Simulation summary

Formula & Space group & System & Functional & Remark & Result \\
\hline
CoRuScZr & #99 & under biaxial strain of +2.4% in the (100) plane & DFT-PBEsol & - & calculated band gap 0.0 eV \\
Sc$_{2}$SeSi & #166 & - & MACE-MPA-0 (machine-learned potential) & without LO-TO splitting & highest zone-center phonon 334 cm⁻¹ \\
BrClHNa & #8 & under biaxial strain of +1.5% in the (100) plane & r²SCAN+D3(BJ) & - & static dielectric constant 8 \\
AlN$_{3}$Sc$_{2}$ & #139 & - & PET-MAD-S 1.6 (machine-learned potential) & without LO-TO splitting & highest zone-center phonon 731 cm⁻¹ \\
GeSe$_{12}$Si$_{3}$Sn$_{4}$ & #1 & - & r²SCAN+rVV10 & - & formation energy -0.5 eV per atom \\
AsF$_{5}$Rb$_{2}$ & #107 & - & GW (G0W0@LDA) & - & calculated smallest direct gap 8.263 eV \\
Al$_{8}$HfSc$_{3}$ & #156 & - & DFT-r2SCAN & - & formation energy -0.5 eV per atom \\
BrCa$_{2}$ClO$_{2}$ & #12 & - & DFT (LDA) & - & bulk modulus 35 GPa \\